First-principles data

Ru2FeTa3 [Cmmm]
functional: r²SCAN
D(E_F) with spin-orbit interaction: 0.42 per eV per atom
E_coh (SOC): 6.87 eV per atom

A15 Ti3Ir [Pm-3n]
functional: r²SCAN
D(E_F) with spin-orbit interaction: 0.95 per eV per atom
E_coh (SOC): 5.71 eV per atom

Rh3Ca2Sb [R-3m]
functional: r²SCAN
D(E_F) with spin-orbit interaction: 0.53 per eV per atom

Au2Pd2Ca5 [Cmce]
functional: r²SCAN
D(E_F) with spin-orbit interaction: 0.49 per eV per atom